Within DFT (r2SCAN), HgZn2Se3 (Cc) is found to have a net moment of 0.0 μB per atom.
Within r²SCAN+U, LiNiSbO4 (Imma) is found to have a bulk modulus of 114 GPa.
Within DFT (r2SCAN), δ-Gd2Si2O7 (Pnma) is found to have a shear modulus of 61 GPa and a Young's modulus of 156 GPa.
YAu2Si2 (I4/mmm) was studied in DFT (r2SCAN), where its bulk modulus equals 127 GPa.
The (112) surface of VW2B4 (Immm) was studied in DFT (r2SCAN), where its work function equals 4.7 eV.
K2Cd3GeAs4 (P-3m1) was studied in r²SCAN, with independent particles, where its film's extinction coefficient k at 193 nm equals 2.10, its film's refractive index n at 193 nm equals 1.16 and its thickness for an optical density of 3 at 193 nm equals 53 nm.
CrPt6Al (P4/mmm) was studied in DFT (r2SCAN), where its net moment equals 0.4 μB per atom.
InSb3Se6 (P21/m) was studied in r²SCAN+rVV10, where its volume equals 28 Å³ per atom.
Sc4ZrN4 (I4/m) was studied in DFT (r2SCAN), where its resistivity at 300 K equals 27 μΩ cm.
Within AMSET without the carriers' screening of phonons (r²SCAN's bands fitted to HSE06's, with spin-orbit coupling), RbCuO2 (Cmcm) is found to have a mobility of electrons at 900 K by AMSET of 1 cm²/(V s), a peak power factor with electrons at 900 K by AMSET of 4.9 μW/(cm K²), a Seebeck coefficient with 10¹⁹ electrons per cm³ at 900 K by AMSET of -636 μV/K, a peak figure of merit with electrons at 900 K for an assumed lattice of 0.40, a mobility of electrons at 900 K by AMSET along the second-best axis of 0.0 cm²/(V s) and a rate at which polar phonons scatter electrons in the pure crystal at 900 K of 1365.8 per ps.
Within DFT (r2SCAN), Pd4InGe (Pnma) is found to have a root-mean-square Fermi velocity of 6.57 10⁵ m/s, a plasma frequency along a of 4.49 eV, a plasma frequency along b of 5.49 eV and a plasma frequency along c of 4.80 eV.
Within DFT (r2SCAN), Sc2HfSe4 (C2/m) is found to have a net moment of 0.0 μB per atom.
HfTiIr (Imma) was studied in DFT (r2SCAN), where its bulk modulus equals 193 GPa.
Within r²SCAN+rVV10, the (010) surface of BiIn2Te3 (Immm) is found to have a surface energy of 0.3 J/m².
CaIn2P2 (P63/mmc) was studied in DD-RSH-CAM with spin-orbit coupling, where its theoretical band gap equals 1.2 eV.
Y5HfIr6 (Cmmm) was studied in DFT (r2SCAN), where its shear modulus equals 42 GPa and its Young's modulus equals 116 GPa.
A (110) slab of K2SeS2 (Cmc21) was studied in r²SCAN+rVV10, where its surface energy equals 0.3 J/m².
MgAl2Si2 (P-3m1) was studied in r²SCAN, for the best-conducting or the mean polarisation (remark: above a zero of ε1 at 0.47 eV that is too damped to count), where its energy of the lowest plasmon for the best-conducting or the mean polarisation equals 15.52 eV.
NaTmGeO4 (Pnma) (temperature: 300, mass of: Na, mass: 132.9) was studied in Boltzmann equation in r²SCAN, with Na's mass set to 132.9, where its share of the lattice thermal conductivity that is tunnelling between modes at 300 K by the Boltzmann equation in r2SCAN, with one element's mass changed equals 7.53 %, its share of the heat-carrying phonons' scattering that is by four-phonon collisions at 300 K by the Boltzmann equation in r2SCAN, with one element's mass changed equals 10.0 %, its free path beyond which half of the heat is carried at 300 K by the Boltzmann equation in r2SCAN, with one element's mass changed equals 51.1 nm, its lattice thermal conductivity along a at 300 K by the Boltzmann equation in r2SCAN, with one element's mass changed equals 2.87 W/(m K), its lattice thermal conductivity along b at 300 K by the Boltzmann equation in r2SCAN, with one element's mass changed equals 3.90 W/(m K) and its lattice thermal conductivity along c at 300 K by the Boltzmann equation in r2SCAN, with one element's mass changed equals 3.41 W/(m K).
Within r²SCAN+U, Cr3MoO6 (R3) is found to have a shear modulus of 103 GPa and a Young's modulus of 268 GPa.
Within DFT (r2SCAN), Sc2Co3Si5 (Ibam) is found to have a width of the hyperbolic range of photon energy of 0.00 eV, a chroma C* of 1, a lightness L* of 73.3, a redness a* of 0.00, a yellowness b* of 1 and a least plasma energy over polarisations of 2.24 eV.
Within DFT (r2SCAN), LiSc4Ni3 (I4/mmm) is found to have a root-mean-square Fermi velocity of 3.57 10⁵ m/s, a plasma frequency along a of 4.13 eV, a plasma frequency along b of 4.13 eV and a plasma frequency along c of 2.68 eV.
Within r²SCAN+rVV10, Cu2SnTeS2 (Cmc21) is found to have an energy of formation of -0.3 eV per atom.
Within DD-r²SCANH with spin-orbit coupling, Ag2MgGeO4 (Pc) is found to have an excess of the least direct gap over the band gap by DD-r2SCANH of 0.12 eV.
Within DFT (r2SCAN), Na2Sr6Ir (Fm-3m) is found to have a shear modulus of 7 GPa and a Young's modulus of 18 GPa.
A (001) slab of SrAgGe2 (Pnma) was studied in DFT (r2SCAN), where its surface energy equals 0.5 J/m².
Within hybrid DFT (HSE06), TiV(PO4)2 (C2/m) (temperature: 300) (remark: without scattering by spins, k-mesh untested) is found to have a lattice thermal conductivity in its best direction at 300 K by the Boltzmann equation in HSE06 of 19.92 W/(m K), a mean lattice thermal conductivity with one isotope of each element at 300 K by the Boltzmann equation in HSE06 of 16.78 W/(m K), a lattice thermal conductivity along a at 300 K by the Boltzmann equation in HSE06 of 16.25 W/(m K), a lattice thermal conductivity along b at 300 K by the Boltzmann equation in HSE06 of 19.92 W/(m K) and a lattice thermal conductivity along c at 300 K by the Boltzmann equation in HSE06 of 13.93 W/(m K).
CaRhBi (Pnma) was studied in r²SCAN+rVV10, with independent particles, where its film's extinction coefficient k at 193 nm equals 1.72 and its film's refractive index n at 193 nm equals 1.81.
Within DFT (r2SCAN), PrPd2Ga (Pnma) is found to have a bulk modulus of 107 GPa.
Cu2Al2TeSe3 (C2) was studied in hybrid DFT (HSE06), where its theoretical band gap equals 2.1 eV.
Cr3B4 (Immm) was studied in DFT (r2SCAN), where its energy of formation equals -0.4 eV per atom. In experiments on it, the formation enthalpy is -281.2 kJ/mol (orthorhombic, 298 K).
Zn2GeO4 (R-3) was studied in r²SCAN+rVV10, where its density equals 4.82 g/cm³, its energy above competing phases equals 38 meV/atom and its cohesive energy equals 4.46 eV/atom. Experiment gives it a density of 4.82 g/cm³ (hexagonal).